Computed values

Task: estimate the r2SCAN+D3(BJ) result for Li2InAlS4 (I-4).
Answer: electron effective mass 0.40 m_e

Task: estimate the rVV10 result for Y4SeS3Cl4 (Fmm2).
Answer: electron effective mass 0.72 m_e